Relaxed structures from a DFT study of an As dangling bond (backed by two Ga) near the interface of Al2O3 on As-terminated GaAs(001)

They can include metastable forms and reference structures, such as a clean host or a free molecule. Learned potentials proposed many of the starting structures, and made any amorphous part.

A reaction's end (Al56As56Ga48H6O79), relaxed in r2SCAN:
245
Lattice="11.3358 0 0 0 11.3358 0 -0.0883 -0.3394 31.3893" pbc="T T T"
As 9.626 3.465 0.051
As 3.641 3.524 0.266
As 1.124 6.527 0.272
As 7.544 7.303 0.308
As 0.874 0.399 0.383
H 0.058 5.47 0.51
As 10.328 10.018 0.552
As 4.859 10.148 0.739
As 6.568 0.583 0.922
Ga 8.579 5.276 1.4
Ga 11.165 2.513 1.623
Ga 2.707 5.265 1.694
Ga 5.384 2.673 1.755
Ga 0.039 8.063 1.813
Ga 5.902 8.171 1.874
Ga 2.76 11.013 1.886
Ga 8.581 10.932 2.08
As 7.079 3.964 3.005
As 4.242 6.731 3.046
As 9.845 6.671 3.122
As 1.321 3.841 3.153
As 1.447 9.476 3.25
As 4.13 1.158 3.284
As 9.943 1.153 3.294
As 7.149 9.527 3.449
Ga 5.655 5.319 4.495
Ga 8.418 2.562 4.576
Ga 11.276 5.284 4.559
Ga 2.875 8.061 4.615
Ga 0.009 10.962 4.631
Ga 2.717 2.534 4.682
Ga 8.553 8.033 4.716
Ga 5.611 11.026 4.66
As 7.06 1.104 6.022
As 4.234 3.939 5.993
As 9.862 3.912 6.029
As 1.404 6.669 5.997
As 7.034 6.67 6.043
As 4.223 9.547 6.034
As 1.381 1.043 6.077
As 9.946 9.535 6.051
Ga 5.631 2.509 7.422
Ga 11.275 2.466 7.445
Ga 0.026 8.111 7.433
Ga 5.651 8.139 7.444
Ga 8.489 10.976 7.422
Ga 2.819 5.303 7.452
Ga 8.459 5.29 7.472
Ga 2.814 10.961 7.472
As 4.246 1.072 8.845
As 9.908 6.721 8.839
As 7.078 9.556 8.849
As 9.885 1.044 8.873
As 1.388 3.871 8.852
As 7.046 3.874 8.877
As 4.229 6.732 8.867
As 1.406 9.522 8.87
Ga 2.817 2.464 10.275
Ga 8.469 2.465 10.288
Ga 5.649 5.315 10.276
Ga 11.301 5.292 10.261
Ga 2.815 8.128 10.303
Ga 8.496 8.125 10.265
Ga 11.305 10.926 10.267
Ga 5.676 11.004 10.26
As 1.4 1.007 11.649
As 7.093 1.05 11.725
As 4.23 3.915 11.688
As 9.852 3.922 11.691
As 1.386 6.68 11.695
As 7.104 6.689 11.695
As 9.883 9.524 11.709
As 4.251 9.585 11.653
Ga 11.272 2.431 12.982
Ga 5.695 8.172 13.012
Ga 5.701 2.548 13.085
Ga 2.792 5.281 13.146
Ga 11.265 8.048 13.105
Ga 2.841 10.972 13.105
Ga 8.47 5.301 13.235
Ga 8.498 10.947 13.165
As 4.278 1.145 14.442
As 1.349 3.745 14.438
As 4.284 6.808 14.449
As 1.393 9.464 14.435
As 9.978 1.046 14.49
As 7.067 9.468 14.536
As 7.052 3.862 14.675
As 9.924 6.694 14.678
Ga 5.65 11.001 15.799
Ga 2.818 2.449 15.942
Ga 2.838 8.154 15.904
Ga 0.139 10.959 15.875
Ga 8.585 2.359 16.037
Ga 11.213 4.982 15.953
Ga 5.523 5.366 15.969
Ga 8.556 8.218 16.11
As 1.942 6.033 17.003
As 9.612 10.134 17.124
As 3.707 10.172 17.144
As 1.871 0.602 17.365
As 3.734 4.316 17.36
As 7.065 0.786 17.45
As 7.052 6.766 17.493
H 5.812 1.728 17.562
As 10.071 3.568 17.551
H 7.006 3.033 17.804
H 5.989 4.056 18.377
H 1.523 6.277 18.436
O 6.917 3.751 18.467
Al 8.548 5.145 18.69
Al 10.038 9.866 19.409
Al 4.243 10.301 19.501
O 9.71 6.115 19.671
Al 6.385 7.441 19.716
O 10.898 8.351 19.949
O 5.062 8.773 20.029
O 5.301 0.338 20.098
O 8.421 10.178 20.117
O 2.226 7.524 20.232
O 2.574 10.346 20.175
Al 7.268 0.16 20.29
O 2.7 2.009 20.277
Al 1.463 0.596 20.432
O 8.177 4.485 20.421
O 5.114 6.287 20.438
Al 1.186 9.102 20.391
O 0.063 10.676 20.402
O 8.229 1.666 20.517
O 5.393 3.288 20.496
Al 4.405 1.818 20.619
O 0.245 1.985 20.607
O 0.348 4.663 20.633
Al 3.934 7.588 20.703
Al 7.189 3.129 20.766
O 2.826 4.716 20.81
Al 1.536 5.945 20.796
O 7.739 7.787 20.782
Al 1.515 3.296 20.947
Al 9.587 7.438 20.891
Al 9.893 4.807 20.975
Al 4.561 4.751 21.182
Al 9.966 1.702 21.284
Al 7.875 9.265 21.862
O 9.737 3.286 22.111
O 9.604 8.932 22.143
O 7.202 10.951 22.111
O 9.791 6.127 22.191
O 1.061 9.085 22.169
O 1.751 0.633 22.299
O 4.365 1.71 22.383
O 3.762 7.739 22.439
Al 10.924 10.151 22.388
O 10.122 0.428 22.486
O 1.335 6.395 22.519
O 6.989 2.895 22.578
O 1.481 3.466 22.894
O 4.838 4.598 22.883
Al 3.378 0.393 23.045
Al 2.069 7.945 23.021
O 4.135 10.256 22.96
O 6.683 8.549 23.169
Al 4.94 8.824 23.269
Al 8.548 3.088 23.401
Al 5.451 2.597 23.464
Al 1.333 1.824 23.582
Al 7.509 0.252 23.747
Al 1.31 5.082 23.709
Al 9.537 5.965 23.902
O 8.625 1.578 24.237
O 11.201 10.365 24.192
O 6.005 0.943 24.377
O 8.481 4.54 24.357
Al 10.036 0.44 24.536
O 2.72 1.139 24.516
O 8.743 7.415 24.467
O -0.045 1.826 24.62
Al 4.601 5.082 24.61
O 2.751 5.623 24.609
O 8.65 10.439 24.559
O 11.098 5.387 24.655
O 2.057 8.516 24.677
Al 6.743 7.682 24.823
O 4.925 8.25 24.938
O 4.949 3.335 24.954
O 6.285 5.955 25.046
Al 9.109 8.915 25.344
Al 0.773 9.551 25.405
Al 7.502 4.907 25.841
Al 3.487 9.007 25.81
Al 5.607 0.368 26.01
O 4.24 10.602 25.963
Al 2.846 0.559 26.204
O 7.564 8.546 26.268
O 10.723 8.77 26.291
Al -0.025 2.003 26.4
Al 2.726 6.037 26.396
O 1.894 10.37 26.42
O 10.295 0.533 26.511
O 4.149 5.049 26.502
Al 10.82 5.131 26.479
O 8.996 5.634 26.615
Al 4.731 3.394 26.73
O 4.458 1.524 26.845
O 1.702 1.893 26.829
O 6.986 0.065 26.941
O 10.611 3.483 26.978
O 6.56 3.84 26.963
O 1.128 5.623 26.977
O 3.163 7.691 26.971
Al 7.704 8.412 27.992
Al 11.112 8.695 28.109
Al 10.325 0.328 28.282
O 3.756 3.162 28.428
Al 8.834 5.67 28.396
O 7.416 6.745 28.487
Al 1.721 2.373 28.576
O 9.4 8.61 28.619
Al 6.94 0.148 28.657
O 11.199 1.783 28.737
Al 6.815 3.58 28.736
O 10.545 5.527 28.696
O 1.038 7.634 28.689
O 0.186 10.351 28.671
Al 4.442 1.409 28.755
Al 2.959 7.719 28.765
O 8.483 4.033 28.884
Al 1.04 5.751 28.915
O 5.139 -0.228 29.004
O 6.236 1.94 28.997
O 8.799 0.02 29.123
O 2.657 0.898 29.068
Al 10.539 3.55 29.077
O 2.909 5.908 29.076
O 1.063 3.907 29.157
O 7.101 9.54 29.234
O 4.842 7.796 29.292
O 5.662 4.867 29.396
O 2.945 9.439 29.378
Al 3.904 4.499 29.633
Al 1.748 10.751 29.553
Al 6.105 6.575 29.74
Al 4.763 9.553 29.739
Al 8.797 9.732 29.963
H 6.859 0.41 30.856

A reaction's end (Al56As56Ga48H6O79), relaxed in r2SCAN:
245
Lattice="11.3358 0 0 0 11.3358 0 -0.0883 -0.3394 31.3893" pbc="T T T"
As 9.633 3.468 0.045
As 3.645 3.535 0.267
As 1.128 6.531 0.279
As 7.544 7.299 0.328
As 0.879 0.405 0.39
H 0.058 5.474 0.499
As 10.334 10.022 0.558
As 4.859 10.15 0.739
As 6.565 0.585 0.931
Ga 8.573 5.267 1.397
Ga 11.16 2.509 1.622
Ga 2.7 5.263 1.696
Ga 5.375 2.672 1.757
Ga 0.033 8.057 1.815
Ga 5.89 8.166 1.874
Ga 2.756 11.009 1.888
Ga 8.573 10.927 2.079
As 7.069 3.958 3.004
As 4.229 6.727 3.045
As 1.31 3.836 3.149
As 9.832 6.665 3.119
As 1.435 9.473 3.248
As 4.12 1.155 3.284
As 9.931 1.15 3.29
As 7.137 9.523 3.446
Ga 5.637 5.309 4.487
Ga 11.259 5.274 4.549
Ga 8.4 2.55 4.568
Ga 2.855 8.05 4.608
Ga -0.012 10.954 4.623
Ga 2.697 2.525 4.676
Ga 8.533 8.022 4.708
Ga 5.595 11.016 4.653
As 7.043 1.091 6.014
As 4.212 3.93 5.985
As 9.841 3.902 6.016
As 1.382 6.658 5.988
As 7.011 6.66 6.033
As 4.2 9.536 6.021
As 9.921 9.527 6.043
As 1.357 1.033 6.066
Ga 5.604 2.49 7.402
Ga 11.246 2.452 7.43
Ga 2.79 5.289 7.443
Ga -0.003 8.097 7.416
Ga 5.618 8.123 7.428
Ga 8.46 10.96 7.419
Ga 8.431 5.274 7.453
Ga 2.785 10.945 7.451
As 4.215 1.051 8.821
As 1.355 3.852 8.838
As 9.875 6.707 8.816
As 1.376 9.508 8.847
As 7.033 9.54 8.837
As 9.859 1.033 8.863
As 7.015 3.857 8.851
As 4.197 6.72 8.857
Ga 2.791 2.44 10.247
Ga 5.613 5.286 10.249
Ga 11.26 5.275 10.234
Ga 8.449 8.099 10.235
Ga 11.282 10.912 10.246
Ga 5.619 10.977 10.249
Ga 8.425 2.446 10.267
Ga 2.772 8.115 10.286
As 1.399 0.975 11.632
As 7.035 1.031 11.693
As 4.196 3.887 11.659
As 9.803 3.913 11.665
As 1.345 6.658 11.665
As 7.063 6.655 11.669
As 9.835 9.508 11.659
As 4.19 9.564 11.661
Ga 11.264 2.426 12.902
Ga 11.206 8.032 13.042
Ga 5.626 8.108 12.978
Ga 5.648 2.516 13.069
Ga 2.764 5.262 13.105
Ga 8.438 10.916 13.105
Ga 8.405 5.269 13.228
Ga 2.804 10.953 13.155
As 9.895 1.085 14.368
As 1.305 3.743 14.374
As 4.24 6.752 14.439
As 1.279 9.427 14.424
As 4.276 1.128 14.488
As 6.973 9.457 14.468
As 9.866 6.7 14.637
As 6.983 3.826 14.672
Ga -0.018 11.016 15.745
Ga 2.729 2.44 15.896
Ga 11.176 4.99 15.882
Ga 2.783 8.122 15.852
Ga 5.676 10.99 15.876
Ga 8.531 2.334 15.995
Ga 5.425 5.273 16.004
Ga 8.369 8.142 16.016
As 1.861 6.028 16.964
As 3.654 10.06 17.088
As 9.417 10.139 17.114
As 1.738 0.508 17.238
As 7.531 0.461 17.379
As 3.605 4.299 17.388
As 10.063 3.545 17.461
As 7.007 6.659 17.507
H 6.739 2.997 17.866
H 6.171 3.42 18.111
H 3.531 1.398 18.286
H 1.417 6.301 18.387
Al 8.702 5.213 18.597
O 4.306 1.082 18.773
Al 4.351 10.58 19.416
Al 10.045 9.968 19.457
O 9.758 6.153 19.661
Al 6.397 7.524 19.713
O 10.917 8.443 19.887
O 5.093 8.863 19.924
O 8.229 4.361 20.173
O 2.242 7.6 20.192
O 8.482 10.212 20.225
O 2.636 10.475 20.163
O 5.588 0.221 20.433
Al 4.481 1.808 20.444
O 2.684 2.117 20.395
O 5.496 3.335 20.449
O 5.133 6.371 20.432
Al 1.248 9.207 20.354
O 0.098 10.758 20.386
Al 1.507 0.685 20.518
Al 7.339 0.132 20.617
O 8.272 1.649 20.635
O 0.374 4.731 20.648
Al 3.963 7.71 20.635
O 0.25 2.051 20.665
O 2.861 4.797 20.819
Al 1.58 6.016 20.788
O 7.785 7.817 20.774
Al 7.243 3.119 20.851
Al 9.906 4.812 20.943
Al 9.637 7.481 20.869
Al 1.542 3.372 20.994
Al 4.612 4.794 21.139
Al 10.001 1.728 21.352
Al 7.945 9.208 21.975
O 9.717 3.341 22.123
O 1.112 9.152 22.132
O 9.748 6.128 22.158
O 9.691 8.906 22.175
O 4.426 1.749 22.309
O 7.373 10.887 22.339
O 1.779 0.661 22.358
O 3.792 7.825 22.387
Al 10.976 10.174 22.425
O 10.182 0.448 22.54
O 1.354 6.472 22.512
O 7.032 2.963 22.634
O 1.505 3.53 22.924
O 4.875 4.626 22.859
Al 3.452 0.461 23.027
Al 2.114 8.018 22.998
O 4.152 10.293 23.11
O 6.707 8.499 23.187
Al 4.971 8.848 23.278
Al 5.447 2.652 23.431
Al 8.586 3.111 23.464
Al 1.408 1.883 23.617
Al 1.343 5.155 23.701
Al 7.575 0.265 23.928
Al 9.561 5.995 23.885
O 11.259 10.371 24.215
O 8.697 1.608 24.305
O 6.043 0.991 24.416
O 8.529 4.573 24.396
O 2.814 1.215 24.524
O 8.783 7.439 24.483
Al 10.119 0.457 24.578
O 0.023 1.856 24.648
Al 4.626 5.111 24.594
O 11.126 5.442 24.643
O 2.789 5.673 24.6
O 2.093 8.531 24.674
O 8.738 10.459 24.684
O 4.955 3.369 24.942
Al 6.756 7.691 24.853
O 4.951 8.261 24.949
O 6.314 5.967 25.06
Al 9.155 8.907 25.405
Al 0.818 9.552 25.424
Al 3.522 9.043 25.808
Al 7.537 4.938 25.866
Al 5.626 0.41 26.036
O 4.281 10.627 26.022
Al 2.886 0.591 26.201
O 7.587 8.542 26.297
O 10.774 8.769 26.32
Al 0.028 2.041 26.427
Al 2.75 6.078 26.387
O 1.931 10.404 26.413
O 10.358 0.566 26.532
O 4.164 5.08 26.505
Al 10.849 5.168 26.462
O 9.033 5.673 26.642
Al 4.75 3.427 26.721
O 1.753 1.925 26.845
O 7.022 0.103 26.943
O 4.491 1.567 26.864
O 10.652 3.525 26.983
O 6.58 3.865 26.968
O 1.149 5.667 26.979
O 3.182 7.728 26.974
Al 7.727 8.427 28.021
Al 11.145 8.718 28.134
Al 10.369 0.364 28.295
O 3.765 3.188 28.442
Al 8.871 5.692 28.422
O 7.448 6.762 28.517
Al 1.785 2.414 28.588
O 9.429 8.638 28.63
Al 6.974 0.182 28.661
O 11.244 1.82 28.742
Al 6.839 3.607 28.74
O 10.576 5.55 28.744
O 1.07 7.661 28.713
O 0.219 10.377 28.686
Al 4.473 1.436 28.768
Al 2.989 7.748 28.768
O 8.507 4.054 28.888
Al 1.07 5.782 28.926
O 5.175 -0.2 29.01
O 6.265 1.968 29.011
O 8.835 0.058 29.125
O 2.693 0.924 29.091
Al 10.584 3.582 29.087
O 2.938 5.941 29.093
O 1.104 3.941 29.167
O 7.136 9.572 29.249
O 4.877 7.825 29.286
O 5.679 4.886 29.401
O 2.976 9.467 29.381
Al 3.922 4.526 29.644
Al 1.782 10.779 29.563
Al 4.791 9.58 29.737
Al 6.122 6.592 29.75
Al 8.831 9.775 29.961
H 6.859 0.418 30.867

A reaction's end (Al56As56Ga48H6O79), relaxed in HSE06:
245
Lattice="11.3358 0 0 0 11.3358 0 -0.0883 -0.3394 31.3893" pbc="T T T"
As 9.625 3.473 0.029
As 3.62 3.518 0.269
As 1.104 6.511 0.255
As 7.562 7.35 0.296
As 0.865 0.413 0.375
H 0.043 5.461 0.535
As 10.341 10.045 0.555
As 4.865 10.173 0.74
As 6.566 0.596 0.91
Ga 8.594 5.309 1.372
Ga 11.174 2.551 1.609
Ga 5.39 2.697 1.738
Ga 2.716 5.291 1.677
Ga 0.047 8.085 1.786
Ga 5.91 8.197 1.866
Ga 2.76 11.042 1.874
Ga 8.584 10.962 2.07
As 7.084 4.003 2.972
As 4.244 6.764 3.025
As 1.325 3.877 3.138
As 9.847 6.704 3.099
As 1.446 9.504 3.228
As 4.133 1.19 3.263
As 9.948 1.19 3.273
As 7.15 9.563 3.437
Ga 8.42 2.605 4.548
Ga 11.278 5.324 4.539
Ga 5.66 5.355 4.471
Ga 2.88 8.1 4.595
Ga 0.011 10.998 4.608
Ga 5.611 11.068 4.64
Ga 2.72 2.57 4.664
Ga 8.559 8.069 4.698
As 7.059 1.154 5.995
As 4.233 3.985 5.968
As 9.859 3.958 6.004
As 1.402 6.716 5.972
As 7.032 6.712 6.02
As 4.22 9.594 6.012
As 9.944 9.58 6.03
As 1.377 1.085 6.054
Ga 11.271 2.515 7.42
Ga 5.631 2.562 7.397
Ga 2.817 5.356 7.428
Ga 0.029 8.161 7.411
Ga 5.651 8.191 7.418
Ga 8.485 11.03 7.395
Ga 8.46 5.338 7.452
Ga 2.813 11.011 7.451
As 4.246 1.127 8.818
As 9.875 1.102 8.847
As 1.383 3.927 8.822
As 4.22 6.796 8.839
As 9.907 6.777 8.815
As 1.4 9.58 8.848
As 7.07 9.617 8.82
As 7.037 3.934 8.854
Ga 2.821 2.53 10.24
Ga 11.299 5.347 10.237
Ga 5.645 5.391 10.248
Ga 8.496 8.195 10.23
Ga 11.298 10.991 10.241
Ga 5.669 11.06 10.241
Ga 8.451 2.518 10.265
Ga 2.813 8.196 10.284
As 1.407 1.074 11.607
As 4.239 9.656 11.646
As 7.081 1.1 11.711
As 4.23 3.986 11.651
As 9.83 3.986 11.655
As 1.383 6.747 11.666
As 7.086 6.789 11.661
As 9.869 9.597 11.682
Ga 11.261 2.485 12.923
Ga 5.698 8.269 13.019
Ga 5.684 2.611 13.053
Ga 2.814 5.37 13.112
Ga 11.262 8.128 13.063
Ga 2.828 11.054 13.093
Ga 8.439 5.387 13.173
Ga 8.486 11.004 13.166
As 1.317 3.853 14.347
As 9.991 1.106 14.448
As 4.245 1.245 14.435
As 4.31 6.874 14.444
As 1.378 9.54 14.407
As 7.048 3.942 14.615
As 9.873 6.794 14.611
As 7.03 9.58 14.585
Ga 11.194 5.116 15.837
Ga 5.684 -0.118 15.856
Ga 2.708 2.547 15.869
Ga 8.624 2.497 15.936
Ga 2.871 8.275 15.855
Ga 0.091 10.995 15.867
Ga 5.519 5.38 15.966
Ga 8.518 8.262 16.115
As 1.875 6.197 16.895
As 3.707 10.279 17.13
As 9.556 10.185 17.154
As 1.812 0.648 17.329
As 3.613 4.497 17.28
As 7.221 1.072 17.397
H 6.303 2.362 17.378
As 10.172 3.623 17.433
As 7.076 6.676 17.516
H 5.164 1.898 18.092
H 3.723 2.515 18.296
H 1.46 6.451 18.322
O 4.325 1.806 18.606
Al 8.729 5.176 18.594
Al 10.006 9.845 19.442
Al 4.253 10.248 19.508
O 9.74 6.082 19.721
Al 6.379 7.367 19.74
O 10.873 8.331 19.961
O 5.031 8.683 19.99
O 8.228 4.269 20.145
O 5.402 0.172 20.201
O 8.383 10.117 20.17
O 2.564 10.308 20.177
O 2.205 7.455 20.253
O 2.651 1.972 20.412
Al 1.173 9.062 20.408
Al 7.241 0.065 20.495
Al 1.448 0.56 20.513
Al 4.44 1.772 20.473
O 5.501 3.264 20.495
O 5.118 6.231 20.48
O 0.047 10.637 20.451
O 8.213 1.554 20.637
O 0.208 1.938 20.677
O 0.345 4.609 20.671
Al 3.919 7.518 20.711
O 2.835 4.663 20.848
Al 1.543 5.879 20.842
O 7.735 7.716 20.812
Al 7.247 3.056 20.868
Al 9.589 7.397 20.93
Al 1.497 3.241 21.022
Al 9.876 4.731 20.96
Al 4.586 4.676 21.182
Al 9.947 1.629 21.354
Al 7.873 9.164 21.933
O 9.665 3.245 22.115
O 9.721 6.032 22.2
O 9.608 8.857 22.179
O 1.054 9.026 22.181
O 7.233 10.842 22.243
O 4.423 1.66 22.308
O 1.748 0.562 22.361
O 3.755 7.701 22.446
Al 10.925 10.092 22.418
O 10.12 0.363 22.549
O 7.006 2.899 22.645
O 1.321 6.347 22.552
O 1.462 3.421 22.947
O 4.833 4.511 22.895
Al 3.425 0.381 23.025
Al 2.069 7.898 23.036
O 4.127 10.212 23.005
O 6.665 8.456 23.194
Al 4.928 8.776 23.294
Al 5.421 2.592 23.44
Al 8.555 3.037 23.474
Al 1.358 1.77 23.626
Al 1.303 5.042 23.749
Al 7.522 0.197 23.848
Al 9.53 5.91 23.927
O 11.197 10.286 24.219
O 8.645 1.525 24.29
O 6.006 0.911 24.396
O 8.488 4.492 24.406
O 2.783 1.13 24.516
O 8.751 7.367 24.488
Al 10.057 0.375 24.576
Al 4.595 5.027 24.623
O 2.757 5.58 24.622
O 8.668 10.387 24.631
O -0.022 1.757 24.658
O 11.091 5.349 24.682
O 2.057 8.456 24.693
Al 6.729 7.636 24.853
O 4.947 3.29 24.966
O 4.921 8.216 24.965
O 6.278 5.909 25.055
Al 9.121 8.852 25.379
Al 0.779 9.486 25.424
Al 3.48 8.987 25.824
Al 7.494 4.875 25.867
Al 5.602 0.348 26.026
O 4.25 10.572 25.991
Al 2.862 0.524 26.198
O 7.568 8.49 26.29
O 10.733 8.715 26.322
Al -0.015 1.953 26.44
Al 2.734 6.011 26.406
O 1.914 10.327 26.401
O 10.307 0.485 26.539
O 4.147 5.012 26.507
Al 10.818 5.101 26.517
O 8.987 5.598 26.632
Al 4.732 3.359 26.738
O 1.718 1.847 26.837
O 6.987 0.046 26.943
O 4.458 1.497 26.86
O 10.621 3.444 26.994
O 6.548 3.812 26.98
O 1.137 5.594 26.982
O 3.165 7.665 26.983
Al 7.711 8.378 28.012
Al 11.114 8.662 28.135
Al 10.332 0.288 28.305
O 3.759 3.134 28.434
Al 8.83 5.632 28.407
O 7.419 6.714 28.503
Al 1.749 2.346 28.577
O 9.404 8.581 28.641
Al 6.943 0.115 28.656
O 11.218 1.747 28.728
O 10.551 5.492 28.666
O 1.043 7.603 28.702
O 0.198 10.316 28.685
Al 4.45 1.379 28.76
Al 6.803 3.558 28.751
Al 2.96 7.694 28.774
O 8.466 4.009 28.897
Al 1.05 5.722 28.914
O 5.145 -0.256 29.004
O 6.234 1.914 29.006
O 8.801 -0.011 29.133
O 2.672 0.873 29.087
Al 10.564 3.516 29.066
O 2.913 5.885 29.08
O 1.077 3.876 29.151
O 7.104 9.517 29.232
O 4.838 7.776 29.307
O 5.659 4.849 29.419
O 2.944 9.413 29.391
Al 3.902 4.476 29.637
Al 1.755 10.732 29.566
Al 4.759 9.533 29.745
Al 6.104 6.56 29.753
Al 8.788 9.702 29.98
H 6.85 0.428 30.844

A reaction's end (Al56As56Ga48H6O79), relaxed in HSE06:
245
Lattice="11.3358 0 0 0 11.3358 0 -0.0883 -0.3394 31.3893" pbc="T T T"
As 9.621 3.454 0.021
As 3.623 3.51 0.258
As 1.097 6.491 0.26
As 7.548 7.31 0.317
As 0.861 0.386 0.388
H 0.031 5.436 0.507
As 10.332 10.018 0.555
As 4.853 10.139 0.742
As 6.549 0.563 0.927
Ga 8.569 5.262 1.374
Ga 11.153 2.507 1.605
Ga 5.367 2.661 1.745
Ga 2.692 5.251 1.682
Ga 0.023 8.041 1.793
Ga 5.884 8.149 1.867
Ga 2.745 10.995 1.882
Ga 8.564 10.914 2.074
As 7.064 3.95 2.985
As 4.22 6.713 3.033
As 1.304 3.824 3.138
As 9.823 6.652 3.104
As 1.423 9.455 3.234
As 4.113 1.142 3.271
As 9.927 1.142 3.276
As 7.127 9.511 3.439
Ga 5.63 5.294 4.476
Ga 11.25 5.263 4.539
Ga 8.391 2.54 4.556
Ga 2.847 8.037 4.6
Ga 11.315 10.941 4.61
Ga 5.585 11.005 4.644
Ga 2.689 2.511 4.668
Ga 8.526 8.009 4.7
As 7.036 1.079 6.005
As 4.205 3.917 5.977
As 9.833 3.89 6.008
As 1.374 6.645 5.98
As 7.002 6.646 6.025
As 4.192 9.524 6.014
As 9.913 9.515 6.034
As 1.348 1.018 6.058
Ga 11.238 2.439 7.423
Ga 5.597 2.477 7.397
Ga 2.783 5.277 7.438
Ga 8.424 5.261 7.449
Ga -0.009 8.085 7.41
Ga 5.611 8.11 7.423
Ga 2.777 10.932 7.448
Ga 8.451 10.949 7.413
As 4.208 1.039 8.818
As 1.348 3.839 8.834
As 7.008 3.844 8.85
As 9.869 6.695 8.813
As 1.368 9.495 8.846
As 7.026 9.528 8.834
As 9.851 1.021 8.86
As 4.189 6.708 8.854
Ga 2.784 2.428 10.247
Ga 5.606 5.275 10.249
Ga 11.254 5.262 10.234
Ga 8.443 8.088 10.234
Ga 11.274 10.9 10.247
Ga 5.612 10.964 10.248
Ga 8.419 2.433 10.268
Ga 2.765 8.102 10.287
As 1.393 0.962 11.634
As 7.029 1.016 11.696
As 4.189 3.875 11.662
As 9.796 3.903 11.668
As 1.339 6.645 11.669
As 7.06 6.643 11.67
As 9.828 9.497 11.662
As 4.182 9.553 11.663
Ga 11.258 2.414 12.906
Ga 11.199 8.019 13.045
Ga 5.624 8.098 12.979
Ga 5.643 2.504 13.071
Ga 2.76 5.25 13.113
Ga 8.431 10.904 13.115
Ga 8.4 5.258 13.234
Ga 2.798 10.941 13.161
As 9.889 1.074 14.379
As 1.297 3.732 14.382
As 4.24 6.741 14.443
As 1.273 9.414 14.429
As 4.269 1.115 14.493
As 6.967 9.444 14.48
As 9.857 6.692 14.647
As 6.979 3.813 14.677
Ga -0.026 10.999 15.752
Ga 2.722 2.425 15.9
Ga 11.167 4.983 15.889
Ga 2.779 8.107 15.853
Ga 5.669 10.981 15.883
Ga 8.527 2.328 16.005
Ga 5.425 5.26 16.007
Ga 8.36 8.131 16.033
As 1.868 6.012 16.956
As 3.635 10.061 17.087
As 9.4 10.138 17.125
As 1.742 0.483 17.24
As 7.526 0.45 17.387
As 3.599 4.289 17.382
As 10.064 3.533 17.473
As 7.002 6.637 17.521
H 6.746 3.001 17.87
H 6.171 3.421 18.112
H 3.503 1.379 18.316
H 1.447 6.311 18.377
Al 8.694 5.189 18.611
O 4.278 1.058 18.794
Al 4.323 10.553 19.423
Al 10.022 9.943 19.472
O 9.74 6.129 19.683
Al 6.371 7.496 19.727
O 10.891 8.421 19.897
O 5.06 8.827 19.922
O 8.219 4.331 20.181
O 2.215 7.564 20.214
O 8.457 10.183 20.232
O 2.606 10.442 20.169
O 5.568 0.187 20.435
O 2.664 2.088 20.416
O 5.108 6.342 20.447
Al 1.22 9.178 20.37
O 0.076 10.73 20.405
Al 1.49 0.655 20.539
Al 4.463 1.777 20.459
O 5.482 3.304 20.46
Al 7.319 0.106 20.622
O 8.257 1.62 20.645
Al 3.938 7.679 20.646
O 0.233 2.021 20.681
O 0.359 4.704 20.668
O 2.843 4.764 20.838
Al 1.565 5.982 20.82
O 7.758 7.793 20.787
Al 7.233 3.092 20.857
Al 9.611 7.458 20.886
Al 1.521 3.341 21.016
Al 9.888 4.79 20.959
Al 4.594 4.76 21.149
Al 9.983 1.702 21.366
Al 7.922 9.186 21.98
O 9.697 3.314 22.129
O 1.085 9.121 22.145
O 9.73 6.103 22.176
O 9.665 8.883 22.179
O 4.415 1.72 22.319
O 7.355 10.863 22.343
O 1.767 0.636 22.373
O 3.774 7.805 22.396
Al 10.952 10.148 22.43
O 1.34 6.444 22.536
O 10.166 0.423 22.551
O 7.018 2.938 22.637
O 1.481 3.504 22.943
O 4.858 4.58 22.868
Al 3.439 0.44 23.041
Al 2.098 7.994 23.005
O 4.119 10.265 23.125
O 6.685 8.482 23.196
Al 4.95 8.829 23.291
Al 5.429 2.644 23.427
Al 8.568 3.087 23.468
Al 1.39 1.855 23.628
Al 1.322 5.128 23.724
Al 7.562 0.245 23.929
Al 9.543 5.967 23.904
O 11.233 10.339 24.22
O 8.684 1.585 24.306
O 6.032 0.964 24.418
O 8.503 4.547 24.396
O 2.8 1.198 24.532
O 8.767 7.417 24.489
Al 10.103 0.432 24.583
Al 4.61 5.08 24.603
O 2.777 5.641 24.607
O 0.011 1.822 24.661
O 11.106 5.413 24.665
O 2.074 8.503 24.679
O 8.721 10.44 24.689
Al 6.74 7.674 24.858
O 4.956 3.345 24.95
O 4.937 8.249 24.96
O 6.293 5.949 25.058
Al 9.141 8.887 25.403
Al 0.801 9.526 25.423
Al 3.5 9.031 25.809
Al 7.512 4.916 25.862
Al 5.61 0.392 26.036
O 4.265 10.612 26.028
Al 2.875 0.566 26.203
O 7.579 8.522 26.298
O 10.76 8.749 26.323
Al 0.016 2.008 26.439
Al 2.743 6.057 26.389
O 1.925 10.373 26.403
O 10.344 0.54 26.54
O 4.151 5.053 26.501
Al 10.834 5.144 26.494
O 9.006 5.636 26.635
Al 4.741 3.405 26.725
O 7.001 0.084 26.945
O 4.476 1.547 26.865
O 1.741 1.892 26.85
O 10.644 3.493 26.998
O 6.561 3.851 26.973
O 1.147 5.641 26.977
O 3.171 7.708 26.974
Al 7.722 8.409 28.02
Al 11.134 8.698 28.134
Al 10.358 0.337 28.301
O 3.761 3.168 28.438
Al 8.849 5.663 28.41
O 7.439 6.746 28.514
Al 1.776 2.387 28.587
O 9.42 8.619 28.633
Al 6.959 0.158 28.658
O 11.241 1.79 28.741
Al 6.816 3.591 28.743
O 10.565 5.526 28.69
O 1.058 7.638 28.709
O 0.21 10.353 28.686
Al 4.465 1.416 28.764
Al 2.976 7.728 28.764
O 8.479 4.041 28.896
Al 1.063 5.759 28.913
O 5.164 -0.219 29.016
O 6.25 1.949 29.01
O 8.823 0.036 29.125
O 2.686 0.904 29.094
Al 10.584 3.555 29.067
O 2.926 5.924 29.092
O 1.096 3.917 29.157
O 7.129 9.554 29.241
O 4.86 7.81 29.291
O 5.664 4.875 29.411
O 2.96 9.445 29.384
Al 3.909 4.507 29.639
Al 1.77 10.762 29.563
Al 6.113 6.582 29.749
Al 4.771 9.563 29.739
Al 8.818 9.754 29.959
H 6.84 0.4 30.864
